Relaxed structures from a DFT study of Ni on Ga's site at the Ga core of the 90° Shockley partial in GaP (F-43m)

They can include metastable forms and reference structures, such as a clean host or a free molecule. Learned potentials proposed many of the starting structures, and made any amorphous part.

The defect in the dipole's cell (Ga287NiP288, charge -1, net moment 2 μB), relaxed in r2SCAN:
576
Lattice="18.8726 -18.9398 0.0166 21.1277 18.9398 -0.0294 0 0 15.4207" pbc="T T T"
P 15.072 -13.01 0.009
Ga 17.308 -12.218 0.009
P 10.559 -9.852 0.02
P 17.278 -9.853 0.007
Ga 19.511 -9.069 0.005
P 19.547 -6.705 0.006
P 26.161 -6.722 0.001
Ga 28.378 -5.972 0.02
Ga 8.267 -5.865 0.015
Ga 21.776 -5.915 0.003
P 34.83 -3.651 -0.008
P 28.439 -3.6 0.016
P 8.18 -3.506 0.011
P 21.899 -3.549 0.001
Ga 3.656 -2.752 0.011
Ga 17.497 -2.747 0.001
P 17.83 -0.4 0
Ga 1.053 0.399 0.011
Ga 7.608 0.399 0.042
P 34.078 2.716 0.003
P 20.327 2.762 -0.005
P 13.766 2.947 0
Ga 15.963 3.597 0.026
Ga 22.566 3.562 -0.007
Ga 36.306 3.567 -0.014
P 16.066 5.943 0.007
P 22.679 5.923 -0.001
P 29.431 5.868 0.034
Ga 18.263 6.714 0.001
Ga 24.918 6.706 0.003
Ga 31.676 6.695 0
P 11.674 9.02 -0.015
P 18.292 9.07 0.004
P 24.954 9.073 -0.001
Ga 13.873 9.798 0.023
Ga 20.498 9.865 -0.005
Ga 27.19 9.871 0.01
P 20.462 12.227 -0.009
P 27.166 12.239 -0.007
Ga 16.044 12.938 -0.006
Ga 22.676 13.021 -0.013
P 22.565 15.382 -0.023
Ga 18.12 16.148 -0.022
P 3.3 -0.398 0.061
Ga 29.413 3.479 0.089
P 13.85 12.15 0.069
Ga 30.658 -2.898 0.224
Ga 13.403 0.648 0.238
P 31.26 -0.602 0.749
Ga 11.18 0.598 1.293
P 33.326 -0.601 1.642
P 11.776 -3.419 1.786
P 10.561 2.839 1.818
P 16.322 -16.168 1.933
Ga 18.543 -15.369 1.935
P 18.429 -13.011 1.933
P 25.048 -12.985 1.907
Ga 13.914 -12.247 1.938
Ga 20.651 -12.225 1.93
P 13.91 -9.861 1.932
P 20.615 -9.864 1.93
P 27.222 -9.869 1.911
Ga 29.446 -9.159 1.919
Ga 16.157 -9.063 1.936
Ga 22.831 -9.072 1.928
P 29.433 -6.817 1.933
P 16.197 -6.691 1.939
P 22.859 -6.712 1.929
P 9.452 -6.624 1.938
Ga 18.445 -5.91 1.934
Ga 25.076 -5.941 1.925
Ga 11.713 -5.803 1.873
P 25.168 -3.577 1.922
P 4.825 -3.525 1.946
P 18.573 -3.546 1.938
Ga 33.748 -2.925 1.933
Ga 27.382 -2.826 1.937
Ga 14.128 -2.683 1.902
Ga 20.82 -2.746 1.925
P 27.707 -0.463 1.868
P 21.146 -0.393 1.907
Ga 23.407 0.407 1.858
Ga 37.752 0.412 1.891
P 4.083 2.765 1.913
P 17.047 2.758 1.937
P 23.695 2.761 1.91
Ga 32.837 3.439 1.931
Ga 25.974 3.525 1.919
Ga 6.263 3.606 1.871
Ga 19.253 3.553 1.933
Ga 12.735 3.663 1.926
P 32.793 5.843 1.919
P 19.358 5.916 1.928
P 26.053 5.899 1.925
P 12.76 5.994 1.928
Ga 8.382 6.728 1.859
Ga 14.973 6.706 1.933
Ga 21.573 6.714 1.928
P 21.611 9.079 1.925
P 28.335 9.071 1.938
Ga 17.182 9.838 1.933
Ga 23.836 9.875 1.925
P 17.147 12.195 1.932
P 23.81 12.241 1.919
Ga 19.342 13 1.92
Ga 26.04 13.05 1.923
P 19.231 15.361 1.906
Ga 21.424 16.169 1.902
P 21.104 18.531 1.902
Ga 9.44 -9.018 1.951
Ga 31.626 -6.065 2.038
Ga 7.061 -2.676 1.976
P 14.639 -0.373 1.976
Ga 4.454 0.408 1.973
Ga 16.835 0.398 1.958
Ga 28.308 6.68 1.965
P 14.982 9.054 1.951
P 6.738 -0.323 2.091
P 30.489 2.657 2.067
P 31.586 -3.723 2.172
Ga 29.859 0.366 2.377
P 11.321 -0.344 3.522
Ga 26.601 0.384 3.747
Ga 34.298 0.388 3.715
Ga 23.956 -12.234 3.848
Ga 26.122 -9.119 3.842
P 12.815 -6.627 3.833
Ga 24.119 -2.767 3.846
Ga 10.764 -2.632 3.768
P 24.394 -0.408 3.821
P 36.593 -0.413 3.759
Ga 1.073 0.404 3.837
P 34.049 2.739 3.837
P 13.748 2.761 3.838
P 7.282 2.889 3.831
Ga 22.59 3.558 3.846
Ga 36.3 3.555 3.824
Ga 9.482 3.654 3.753
P 22.695 5.925 3.85
P 9.467 5.995 3.791
Ga 11.674 6.741 3.846
P 24.975 9.091 3.849
P 20.455 12.216 3.847
P 27.22 12.295 3.846
Ga 22.668 13.012 3.843
P 22.551 15.372 3.832
Ga 18.121 16.169 3.825
P 19.652 -16.174 3.86
Ga 21.862 -15.379 3.859
P 15.068 -13.021 3.861
P 21.748 -13.021 3.857
Ga 17.305 -12.226 3.859
P 10.559 -9.861 3.873
P 17.279 -9.862 3.859
P 23.911 -9.879 3.853
Ga 19.512 -9.075 3.857
Ga 12.794 -9.018 3.853
P 26.118 -6.776 3.853
P 19.549 -6.712 3.857
Ga 28.339 -6.097 3.859
Ga 15.084 -5.867 3.865
Ga 21.775 -5.917 3.854
Ga 8.339 -5.762 3.871
P 28.331 -3.773 3.851
P 21.895 -3.555 3.851
P 34.838 -3.622 3.877
P 15.183 -3.499 3.873
P 8.36 -3.352 3.873
Ga 3.634 -2.761 3.862
Ga 17.474 -2.736 3.866
P 3.299 -0.403 3.857
P 17.835 -0.392 3.917
Ga 13.534 0.388 3.891
Ga 20.086 0.404 3.868
P 27.073 2.716 3.872
P 20.353 2.761 3.855
Ga 15.953 3.538 3.857
P 16.044 5.902 3.862
P 29.425 5.862 3.919
Ga 18.252 6.688 3.856
Ga 24.933 6.716 3.851
Ga 31.678 6.683 3.855
P 18.282 9.049 3.857
P 11.663 9.078 3.857
Ga 13.884 9.796 3.885
Ga 20.49 9.853 3.853
Ga 27.216 9.907 3.858
P 13.867 12.136 3.926
Ga 16.046 12.957 3.866
Ga 29.398 3.472 3.985
Ga 30.445 -2.926 4.102
Ga 7.733 0.583 4.093
P 29.878 -0.616 4.646
Ga 9.952 0.58 5.162
P 27.803 -0.608 5.514
P 33.419 -0.465 5.691
Ga 37.728 0.402 5.698
P 10.517 2.827 5.67
Ga 8.376 6.729 5.734
P 21.116 18.542 5.73
P 16.302 -16.175 5.783
Ga 18.531 -15.38 5.787
P 18.421 -13.018 5.789
P 25.04 -12.982 5.792
Ga 13.948 -12.209 5.789
Ga 20.645 -12.233 5.787
P 20.608 -9.87 5.787
P 27.22 -9.864 5.774
P 13.927 -9.837 5.778
Ga 16.17 -9.056 5.785
Ga 22.824 -9.081 5.779
Ga 29.435 -9.124 5.803
Ga 9.44 -9.023 5.8
P 29.429 -6.784 5.811
P 16.209 -6.692 5.781
P 22.847 -6.723 5.783
P 9.45 -6.63 5.797
Ga 25.064 -5.967 5.782
Ga 18.455 -5.912 5.785
Ga 11.709 -5.81 5.78
P 4.8 -3.552 5.783
P 18.584 -3.553 5.783
P 25.135 -3.611 5.782
P 11.763 -3.423 5.778
Ga 27.344 -2.918 5.762
Ga 20.829 -2.752 5.782
Ga 33.73 -2.833 5.79
Ga 7.021 -2.693 5.781
Ga 14.088 -2.674 5.824
P 21.159 -0.4 5.79
Ga 4.294 0.398 5.817
Ga 16.685 0.403 5.837
Ga 23.386 0.417 5.769
P 4.063 2.766 5.778
P 17.028 2.756 5.79
P 23.681 2.769 5.783
Ga 19.25 3.543 5.78
Ga 32.919 3.545 5.804
Ga 6.244 3.609 5.779
Ga 12.723 3.572 5.752
Ga 25.943 3.552 5.777
P 12.748 5.93 5.764
P 19.355 5.909 5.783
P 26.043 5.918 5.786
P 32.842 5.913 5.781
Ga 14.959 6.684 5.791
Ga 21.575 6.705 5.778
Ga 28.295 6.704 5.82
P 14.976 9.037 5.81
P 21.609 9.07 5.778
P 28.329 9.085 5.793
Ga 17.181 9.823 5.785
Ga 23.834 9.862 5.776
P 17.152 12.178 5.783
P 23.802 12.227 5.77
Ga 19.342 13.005 5.773
Ga 26.029 13.03 5.768
P 19.23 15.37 5.757
Ga 21.426 16.177 5.758
Ga 31.635 -6.05 5.866
P 31.603 -3.706 5.95
P 6.481 -0.38 5.851
P 14.392 -0.328 5.946
P 30.684 2.704 5.927
Ga 31.282 0.408 6.231
P 9.796 -0.37 7.369
Ga 10.404 -2.659 7.616
P 24.548 -0.408 7.634
Ga 26.851 0.388 7.585
Ga 34.533 0.374 7.572
Ga 9.49 3.625 7.615
P 19.64 -16.175 7.718
Ga 21.849 -15.379 7.72
P 15.073 -13.01 7.72
P 21.75 -13.015 7.716
Ga 17.308 -12.219 7.72
Ga 23.95 -12.192 7.709
P 10.559 -9.853 7.731
P 17.278 -9.853 7.718
P 23.923 -9.841 7.709
Ga 19.511 -9.07 7.716
Ga 26.142 -9.078 7.703
Ga 12.803 -9.043 7.71
P 12.843 -6.667 7.689
P 19.547 -6.706 7.717
P 26.16 -6.721 7.712
Ga 28.378 -5.971 7.735
Ga 8.265 -5.869 7.726
Ga 15.104 -5.893 7.713
Ga 21.776 -5.916 7.714
P 28.439 -3.6 7.728
P 34.83 -3.649 7.703
P 8.176 -3.511 7.722
P 15.23 -3.536 7.711
P 21.9 -3.55 7.713
Ga 3.655 -2.751 7.722
Ga 17.499 -2.751 7.714
Ga 24.129 -2.756 7.705
P 17.835 -0.404 7.717
P 36.737 -0.421 7.658
Ga 1.051 0.399 7.723
Ga 20.064 0.405 7.699
P 27.111 2.735 7.679
P 34.079 2.717 7.713
P 7.328 2.776 7.686
P 20.332 2.761 7.716
P 13.813 2.882 7.688
Ga 16.001 3.601 7.717
Ga 22.57 3.562 7.709
Ga 36.307 3.567 7.697
P 16.07 5.946 7.72
P 22.681 5.923 7.711
P 29.431 5.868 7.744
P 9.461 5.968 7.656
Ga 11.675 6.705 7.693
Ga 18.272 6.715 7.712
Ga 24.919 6.705 7.715
Ga 31.676 6.695 7.71
P 11.666 9.046 7.7
P 18.293 9.071 7.715
P 24.954 9.072 7.71
Ga 13.875 9.803 7.74
Ga 20.5 9.865 7.706
Ga 27.19 9.869 7.721
P 20.462 12.227 7.702
P 27.164 12.238 7.704
Ga 16.045 12.94 7.705
Ga 22.676 13.021 7.698
P 22.565 15.382 7.687
Ga 18.121 16.149 7.689
P 3.297 -0.398 7.775
Ga 7.593 0.393 7.756
Ga 29.413 3.478 7.8
P 13.849 12.154 7.78
Ga 30.658 -2.897 7.936
Ga 13.388 0.588 7.943
P 31.261 -0.602 8.46
Ga 11.161 0.593 9.004
P 33.327 -0.601 9.352
P 11.773 -3.419 9.501
P 10.546 2.835 9.519
P 16.322 -16.168 9.644
Ga 18.544 -15.369 9.648
P 18.429 -13.011 9.645
P 25.044 -12.981 9.62
Ga 13.915 -12.247 9.649
Ga 20.651 -12.226 9.643
P 13.91 -9.861 9.643
P 20.615 -9.864 9.641
P 27.22 -9.866 9.625
Ga 29.446 -9.16 9.65
Ga 16.157 -9.063 9.648
Ga 22.831 -9.072 9.641
P 29.432 -6.818 9.649
P 22.859 -6.713 9.64
P 9.451 -6.625 9.648
Ga 18.445 -5.91 9.646
Ga 25.076 -5.942 9.638
Ga 11.712 -5.803 9.584
P 25.169 -3.577 9.634
Ga 33.748 -2.925 9.644
Ga 27.382 -2.826 9.649
Ga 14.126 -2.682 9.618
Ga 20.82 -2.747 9.637
P 27.708 -0.463 9.579
P 21.146 -0.394 9.621
Ga 23.407 0.406 9.57
Ga 37.752 0.412 9.603
P 4.074 2.764 9.628
P 23.695 2.76 9.626
Ga 32.837 3.439 9.642
Ga 25.973 3.524 9.632
Ga 6.249 3.611 9.599
Ga 19.236 3.553 9.646
Ga 12.719 3.657 9.59
P 32.793 5.843 9.63
P 19.354 5.915 9.642
P 26.053 5.899 9.636
P 12.756 5.989 9.634
Ga 8.377 6.732 9.588
Ga 21.571 6.713 9.639
P 21.609 9.078 9.637
P 28.334 9.07 9.649
Ga 17.18 9.837 9.645
Ga 23.834 9.874 9.636
P 17.146 12.194 9.643
P 23.809 12.24 9.629
Ga 19.342 12.999 9.631
Ga 26.039 13.05 9.634
P 19.23 15.36 9.617
Ga 21.424 16.169 9.613
P 21.103 18.531 9.614
Ga 9.44 -9.019 9.662
P 16.197 -6.692 9.653
P 4.824 -3.526 9.657
P 18.574 -3.546 9.652
Ga 7.059 -2.676 9.689
P 14.632 -0.371 9.696
Ga 4.454 0.408 9.687
Ga 16.828 0.403 9.666
P 17.022 2.763 9.656
Ga 14.969 6.703 9.651
Ga 28.308 6.679 9.676
P 14.981 9.052 9.662
Ga 31.626 -6.066 9.752
P 6.74 -0.322 9.811
P 30.489 2.657 9.778
P 31.586 -3.723 9.883
Ga 29.859 0.366 10.088
P 11.311 -0.337 11.232
Ga 34.297 0.388 11.426
P 12.815 -6.625 11.544
Ga 10.758 -2.622 11.48
P 24.395 -0.409 11.532
P 36.592 -0.415 11.469
Ga 1.074 0.404 11.549
Ga 26.601 0.384 11.458
P 34.049 2.738 11.548
P 13.645 2.815 11.539
P 7.295 2.896 11.542
Ga 9.509 3.643 11.498
Ga 36.3 3.555 11.535
P 9.477 5.988 11.501
P 22.55 15.371 11.543
Ga 18.12 16.167 11.536
P 19.651 -16.174 11.574
Ga 21.862 -15.379 11.577
P 15.068 -13.021 11.572
P 21.749 -13.022 11.57
Ga 17.305 -12.227 11.571
Ga 23.957 -12.234 11.565
P 10.559 -9.86 11.583
P 17.279 -9.862 11.57
P 23.911 -9.879 11.566
Ga 19.512 -9.075 11.569
Ga 26.123 -9.12 11.559
Ga 12.794 -9.017 11.564
P 26.119 -6.777 11.565
P 19.55 -6.712 11.568
Ga 28.34 -6.098 11.575
Ga 15.083 -5.861 11.577
Ga 21.775 -5.917 11.566
Ga 8.338 -5.763 11.582
P 28.331 -3.774 11.563
P 21.895 -3.555 11.562
P 34.837 -3.625 11.588
P 15.18 -3.493 11.588
P 8.358 -3.354 11.583
Ga 3.633 -2.762 11.574
Ga 24.119 -2.768 11.557
Ga 17.471 -2.73 11.576
P 3.3 -0.404 11.57
P 17.825 -0.385 11.629
Ga 13.516 0.446 11.594
Ga 20.077 0.405 11.579
P 27.073 2.716 11.583
P 20.338 2.762 11.568
Ga 15.871 3.533 11.571
Ga 22.578 3.557 11.557
P 16.03 5.897 11.577
P 22.691 5.924 11.561
P 29.426 5.862 11.629
Ga 11.701 6.693 11.604
Ga 18.236 6.683 11.568
Ga 24.93 6.715 11.561
Ga 31.678 6.684 11.566
P 11.669 9.047 11.573
P 18.278 9.045 11.568
P 24.974 9.09 11.56
Ga 13.88 9.787 11.601
Ga 20.486 9.85 11.564
Ga 27.215 9.906 11.568
P 13.866 12.129 11.637
P 20.453 12.214 11.558
P 27.219 12.294 11.556
Ga 16.044 12.953 11.577
Ga 22.666 13.011 11.554
Ga 29.398 3.472 11.696
Ga 30.445 -2.927 11.813
Ga 7.754 0.593 11.81
P 29.878 -0.616 12.357
Ga 9.985 0.649 12.881
P 27.803 -0.607 13.224
P 33.418 -0.466 13.401
Ga 37.728 0.401 13.409
P 10.663 2.865 13.352
Ga 8.389 6.719 13.445
P 21.115 18.54 13.441
P 16.301 -16.176 13.494
Ga 18.53 -15.38 13.499
P 18.421 -13.018 13.501
P 25.047 -12.983 13.503
Ga 13.948 -12.209 13.499
Ga 20.645 -12.233 13.499
P 20.608 -9.871 13.498
P 27.225 -9.87 13.485
P 13.926 -9.836 13.488
Ga 16.17 -9.054 13.495
Ga 22.824 -9.081 13.491
Ga 29.444 -9.137 13.512
Ga 9.44 -9.022 13.51
P 29.432 -6.794 13.521
P 16.209 -6.69 13.491
P 22.847 -6.724 13.495
P 9.451 -6.628 13.507
Ga 25.064 -5.967 13.493
Ga 18.454 -5.909 13.494
Ga 11.709 -5.804 13.49
P 4.802 -3.552 13.494
P 25.135 -3.611 13.493
P 18.583 -3.55 13.492
P 11.762 -3.416 13.487
Ga 27.344 -2.918 13.473
Ga 20.827 -2.751 13.492
Ga 33.73 -2.834 13.5
Ga 7.022 -2.691 13.491
Ga 14.082 -2.646 13.533
P 21.155 -0.399 13.498
Ga 4.304 0.399 13.526
Ga 16.666 0.417 13.547
Ga 23.383 0.417 13.478
P 4.074 2.767 13.491
P 16.988 2.767 13.5
P 23.678 2.769 13.49
Ni 12.815 3.511 13.478
Ga 19.217 3.542 13.488
Ga 32.919 3.546 13.514
Ga 6.261 3.607 13.493
Ga 25.941 3.552 13.485
P 12.748 5.768 13.474
P 19.347 5.908 13.493
P 26.042 5.918 13.496
P 32.842 5.913 13.491
Ga 14.906 6.651 13.505
Ga 21.567 6.703 13.487
Ga 28.294 6.704 13.53
P 14.968 9.015 13.521
P 21.607 9.068 13.489
P 28.329 9.086 13.503
Ga 17.17 9.811 13.495
Ga 23.832 9.861 13.487
P 17.149 12.17 13.493
P 23.801 12.226 13.48
Ga 19.339 13 13.483
Ga 26.029 13.031 13.478
P 19.229 15.367 13.468
Ga 21.425 16.175 13.468
Ga 31.635 -6.053 13.576
P 6.493 -0.379 13.561
P 30.684 2.704 13.637
P 31.604 -3.708 13.66
P 14.372 -0.297 13.651
Ga 31.282 0.408 13.942
P 9.811 -0.355 15.076
Ga 10.407 -2.646 15.323
P 24.547 -0.407 15.343
Ga 26.85 0.388 15.295
Ga 34.533 0.373 15.282
Ga 9.56 3.61 15.277
P 19.643 -16.176 15.428
Ga 21.853 -15.38 15.428
P 21.753 -13.016 15.425
Ga 23.953 -12.195 15.416
P 23.924 -9.842 15.419
Ga 26.144 -9.081 15.409
Ga 12.803 -9.041 15.419
P 12.843 -6.665 15.397
Ga 15.102 -5.888 15.42
P 15.227 -3.529 15.413
Ga 24.128 -2.756 15.414
P 36.737 -0.422 15.368
Ga 20.059 0.406 15.406
P 27.11 2.736 15.387
P 7.371 2.781 15.389
P 9.479 5.956 15.363
Ga 11.707 6.665 15.357
